DFT results

copper thallium telluride (Cu<sub>2</sub>TlTe<sub>2</sub>) (space group I4/mmm) ((001) biaxial strain, ε = -0.5%) was studied in PET-MAD-S 1.6 (machine-learned potential), where its total energy per atom referenced to zero strain equals 0.180 meV/atom and its direction-averaged in-plane stress σ<sub>ip</sub> (positive for tension) equals -0.234 GPa.